Simulation summary

According to HSE06, C on O's site next to C on Si's site in α-quartz SiO2 in P3221 (charge +1, spin 1/2, about C1 symmetry, nucleus: Si with 3 O at 1.60 to 1.62 Å and 1 C at 1.93 Å, 1.93 Å from the atom with the most spin) has a net unpaired spin inside the atomic Voronoi polyhedron of 0.006 electrons, a s contribution to the site's PAW-sphere spin magnetisation of -0.005 electrons, a local p-channel spin population (PAW-sphere projection) of -0.006 electrons and a d-orbital spin population in the atom's PAW sphere of 0.004 electrons.
At the DD-PBE0 on HSE06 geometries level, interstitial As in zinc-blende GaAs in F-43m (charge 0, spin 1/2, about Cs symmetry, nucleus: Ga with 4 As at 2.35 to 2.50 Å, 2.35 Å from the atom with the most spin) shows a net unpaired spin inside the atomic Voronoi polyhedron of 0.013 electrons.
According to HSE06, a chromium-for-indium substitution (Cr_In) in cubic In2O3 (charge 0, spin 3/2, on the In site with 6 O at a mean 2.18 Å, about S6 symmetry, nucleus: In with 6 O at 2.13 to 2.24 Å, 3.81 Å from the atom with the most spin, mean of 6 alike) has a net unpaired spin inside the atomic Voronoi polyhedron of 0.001 electrons, a s contribution to the site's PAW-sphere spin magnetisation of 0.001 electrons and a local p-channel spin population (PAW-sphere projection) of 0.001 electrons.
At the PBEsol on HSE06 geometries level, Pd on Si's site in diamond cubic Si in Fd-3m (charge +1, spin 1/2, about C3v symmetry, nucleus: Si with 4 Si at 2.35 to 2.37 Å, 7.83 Å from the atom with the most spin, mean of 3 alike) shows a net unpaired spin inside the atomic Voronoi polyhedron of 0.013 electrons.